Calculated properties

SrCa(1 0 1) surface (P4/mmm, #123), film thickness 13.4 Å; DFT (PBEsol); work function: 2.72 eV
InSb, (100) film, about 12 Å thick, with P for the outermost Sb; DFT (PBEsol); work function: 4.47 eV
MoSeTe (R3m, #160), 2D form, 5-layer slab; DFT-LDA (remark: doubtful); work function: 3.69 eV
fcc Au(0 0 1) surface, film thickness 8.2 Å; DFT (PBEsol); work function: 5.20 eV; vs observed: work function 5.47 eV (fcc, single crystal, (001) face)
Pt2GeSi(1 0 0) surface (Pmn21, #31), film thickness 5.4 Å; DFT (PBEsol); work function: 4.84 eV
GeBiSbTe4 (R3m, #160), 2D form, 2-layer slab; rev-vdW-DF2 (remark: doubtful); work function: 5.37 eV
CoCu3(0 0 1) surface (C2/c, #15), film thickness 7.0 Å; DFT (PBE); work function: 4.32 eV
WP2 (Cmc21), (010) surface, 16.6 Å film; DFT-LDA; work function: 5.13 eV
RbC8(10-10) surface (P6/mmm, #191), film thickness 8.5 Å; DFT-LDA; work function: 3.29 eV
SiC(0 1 0) surface (Cm, #8), film thickness 7.0 Å; DFT (PBE); work function: 4.80 eV; vs observed: SiC (phase not stated): work function 3.5 eV (apparent (Richardson) work function, thermionic emission)
AuCuSn2, (10-10) film, about 7 Å thick; DFT (PBE); work function: 4.07 eV
WGeSi(1 0 0) surface (I4mm, #107), film thickness 6.5 Å; DFT (PBE); work function: 4.88 eV